DFT results

W3TeO12 [P1] was studied in r2SCAN, where its spontaneous polarisation equals 37.5 μC/cm², its switching barrier upper bound equals 14.7 meV/atom, its polar well depth upper bound equals 14.7 meV/atom, its ideal switching field upper bound equals 7.8 MV/cm and its non-polar reference's energy above the crystal equals 14.7 meV/atom. Sr$_2$BiInSe$_5$ [Cmc2$_1$, #36] was studied in r²SCAN+rVV10, where its spontaneous polarisation equals 27.3 μC/cm², its switching barrier upper bound equals 119 meV/atom, its polar well depth upper bound equals 119 meV/atom, its ideal switching field upper bound equals 63.8 MV/cm and its non-polar reference's energy above the crystal equals 119 meV/atom. Within r2SCAN, AgAlSe$_2$ [P3m1, #156] is found to have a spontaneous polarisation of 15.1 μC/cm², a switching barrier upper bound of 62.1 meV/atom, a polar well depth upper bound of 7.4 meV/atom, an ideal switching field upper bound of 97.5 MV/cm and a non-polar reference's energy above the crystal of 7.4 meV/atom. Within r2SCAN, ordered Mg$_{0.25}$Zn$_{0.75}$O [Pmn2$_1$, #31] is found to have a spontaneous polarisation of 82.9 μC/cm², a switching barrier upper bound of 40.7 meV/atom, a polar well depth upper bound of 36.4 meV/atom, an ideal switching field upper bound of 20.2 MV/cm and a non-polar reference's energy above the crystal of 36.4 meV/atom. Sr$_3$GeSe$_4$ [Pmn2$_1$, #31] was studied in r²SCAN+rVV10, where its spontaneous polarisation equals 14.5 μC/cm², its switching barrier upper bound equals 18.5 meV/atom, its polar well depth upper bound equals 18.5 meV/atom, its ideal switching field upper bound equals 12.1 MV/cm and its non-polar reference's energy above the crystal equals 18.5 meV/atom. YTa$_3$O$_9$ [P1, #1] was studied in r2SCAN, where its spontaneous polarisation equals 25.5 μC/cm², its switching barrier upper bound equals 5.3 meV/atom, its polar well depth upper bound equals 3.6 meV/atom, its ideal switching field upper bound equals 8.3 MV/cm and its non-polar reference's energy above the crystal equals 3.6 meV/atom. Within r2SCAN, Bi$_2$MgTiO$_6$ [R3, #146] is found to have a spontaneous polarisation of 107 μC/cm², a switching barrier upper bound of 59.1 meV/atom, a polar well depth upper bound of 37.3 meV/atom, an ideal switching field upper bound of 24.4 MV/cm and a non-polar reference's energy above the crystal of 37.3 meV/atom. Within r²SCAN+U+rVV10, V$_3$OF$_{11}$ [Pc, #7] is found to have a spontaneous polarisation of 22.6 μC/cm² and a switching barrier upper bound of 21.0 meV/atom.